Calculated properties

1. Hg₃SeTe₂ [I4̄m2, #119], -2.25% uniaxial strain along [100], other dimensions held: r2SCAN meta-GGA average nearest-neighbor distance 2.751 Å, shortest bond length from Te to its first coordination sphere 2.808 Å, first-shell Te bond distance (max.) 2.813 Å
2. Nb₄Cu [Fmmm, #69], on the lattice of Nb4Au: r2SCAN meta-GGA average nearest-neighbor distance 2.773 Å, mean bond length between the Cu site and its 14 nearest neighbours 2.959 Å
3. TlGaSSe [P63mc], +3.6% biaxial strain in the (0001) plane, other dimensions held: rVV10 average nearest-neighbor distance 2.619 Å, shortest bond length from Tl to its first coordination sphere 2.715 Å, first-shell Tl bond distance (max.) 2.751 Å
4. Hg₂SeTe [Pmc2₁, #26]: DFT (PBEsol) (remark: doubtful) average nearest-neighbor distance 2.701 Å
5. Mg3ZnO4 [Cmmm], +3.6% biaxial strain in the (001) plane, other dimensions held: r2SCAN meta-GGA average nearest-neighbor distance 2.142 Å, shortest bond length from Mg to its first coordination sphere 2.127 Å, first-shell Mg bond distance (max.) 2.184 Å
6. GeSiC₂ [R3m, #160], +1% uniaxial strain along [0001], other dimensions held: r2SCAN meta-GGA average nearest-neighbor distance 1.779 Å, shortest bond length from Ge to its first coordination sphere 1.971 Å, first-shell Ge bond distance (max.) 1.971 Å
7. CsScGeBr₆ [P312, #149], +3% shear strain between [11-20] and [0001]: r2SCAN meta-GGA average nearest-neighbor distance 2.780 Å, shortest bond length from Br to its first coordination sphere 2.658 Å, first-shell Br bond distance (max.) 2.801 Å
8. MgAu₃B [Amm2, #38], on the lattice of MgRh3B: r2SCAN meta-GGA average nearest-neighbor distance 2.105 Å, average distance from the Au site to its first coordination shell 2.073 Å
9. Ta2PdSi2 [Immm], on the lattice of Zr2PdSi2: r2SCAN meta-GGA average nearest-neighbor distance 2.550 Å, mean bond length between the Ta site and its 15 nearest neighbours 3.097 Å
10. BaHOCl [P6₃mc, #186], on the lattice of BaHOBr: r2SCAN meta-GGA average nearest-neighbor distance 1.940 Å, mean bond length between the Cl site and its 13 nearest neighbours 3.488 Å
11. beta-tellurium trioxide, +1.6% uniaxial strain along [0001], other dimensions held: r2SCAN meta-GGA average nearest-neighbor distance 1.920 Å, shortest bond length from Te to its first coordination sphere 1.920 Å, first-shell Te bond distance (max.) 1.920 Å
12. CaIn2S3O [Cm], on the lattice of CaBi2S3O: DFT (PBEsol) average nearest-neighbor distance 2.459 Å, mean bond length between the In site and its 6 nearest neighbours 2.636 Å
13. Cu₂HgSiSTe₂Se [Cm, #8], +1.2% shear strain between [001] and [010]: r2SCAN meta-GGA average nearest-neighbor distance 2.372 Å, shortest bond length from S to its first coordination sphere 2.138 Å, first-shell S bond distance (max.) 2.297 Å
14. O1-nickel dioxide [P3̄m1, #164], +4.5% shear strain between [11-20] and [0001]: HSE06+D3 average nearest-neighbor distance 1.846 Å, shortest bond length from O to its first coordination sphere 1.846 Å, first-shell O bond distance (max.) 1.847 Å
15. YZrSnC [P6̄m2, #187], on the lattice of ScZrSnC: r2SCAN meta-GGA average nearest-neighbor distance 2.505 Å, mean bond length between the Y site and its 3 nearest neighbours 2.418 Å
16. Ba₃HfZr₂O₉ [P3̄m1, #164], +3.38% shear strain between [0001] and [11-20]: HSE06 hybrid DFT average nearest-neighbor distance 2.251 Å, shortest bond length from O to its first coordination sphere 2.061 Å, first-shell O bond distance (max.) 2.127 Å